First-principles data

r²SCAN+SOC predicts that a neutral strontium antisite on the platinum site (site 1 of 3) in tetragonal InZn3Pt4Sr2 (P-4m2) (30-atom cell, from the pure elements) (remark: doubtful: it includes the strain energy of another functional's geometry) has a defect formation energy of 2.28 eV. TM gives a neutral sulfur antisite on the tin site in rhombohedral SnPbS2 (R-3m) (32-atom cell, from the pure elements) (remark: doubtful: it includes the strain energy of another functional's geometry) a defect formation energy of 1.78 eV.